DFT results

When neutral antisite Pd on the Ru sublattice in V-Ru-Pd compound V<sub>6</sub>RuPd (space group Pm-3) (32-atom simulation cell, with respect to the elemental phases) is calculated with BEEF-vdW (remark: doubtful: it includes the strain energy of another functional's geometry), the formation energy is 0.64 eV.

We ran DFT-HSE06 on Mo-site Co in molybdenite (molybdenum(IV) sulfide) (space group P6<sub>3</sub>/mmc) (1 out of 8) and found that its calculated gap between filled and empty levels is 0.042 eV and its largest spin moment on one atom is 1.848 μB.

When neutral antisite Pd on the Se sublattice in barium palladium selenide (Ba<sub>2</sub>PdSe) (space group R-3m) (28 atoms per supercell) is calculated with DFT-PBEsol, the mean outward shift of the defect site's first shell of neighbours is -0.025 Å and the largest shift of a host atom is 0.041 Å.

When CsKMg2SbAs (space group Imm2) is calculated with DFT-HSE06, the density is 3.533 g/cm³, the mean distance to the nearest neighbour is 3.054 Å, the lattice constant a is 6.690 Å, the lattice constant b is 6.723 Å, the lattice constant c is 17.45 Å and the mean distance from Sb to its 4 nearest neighbours is 2.928 Å.